DFT results

CSi3 (space group R3m), substitutional As on the C site, 1 in 7 by DFT (PBEsol) (remark: doubtful) -> substitution energy -0.25 eV